First-principles data

When Pb₅GeSe₆ [P6̄2m, hexagonal] is calculated with DFT-PBEsol, the bulk modulus is 51 GPa.
When LiCdInTe3 [P1] is calculated with MACE-MPA-0 (machine-learned potential), the bulk modulus is 27 GPa.
When Li₂TeCl₆ [P3̄1m, trigonal] is calculated with SevenNet-0+D3(BJ) (machine-learned potential), the bulk modulus is 16 GPa.
We ran DFT-r2SCAN on fluorite-type PtSn2 [Fm-3m] and found that its bulk modulus is 107 GPa.
When V₂Au [Fmmm, orthorhombic] is calculated with DFT-PBEsol, the bulk modulus is 203 GPa.
When KAgZrF₆ [P312, trigonal] is calculated with PBEsol0, the bulk modulus is 22 GPa.
When ordered Hg₀.₆Zn₀.₄Te [I4̄m2, tetragonal] is calculated with Stillinger-Weber (force field), the bulk modulus is 46 GPa.
When RuPd5Pt3 [Imm2] is calculated with PET-OMat-S (machine-learned potential), the bulk modulus is 192 GPa.
We ran DFT-PBEsol on Co₂In₃ [P3̄m1, trigonal] and found that its bulk modulus is 116 GPa.
When ordered Zn₀.₅Cd₀.₅O₂ [P2₁/c, monoclinic] is calculated with WC, the bulk modulus is 137 GPa.
We ran DFT-r2SCAN on RhNiCu4 [P4/mmm] and found that its bulk modulus is 188 GPa.
We ran DFT-PBEsol on MgIn₂ [C2/c, monoclinic] and found that its bulk modulus is 45 GPa.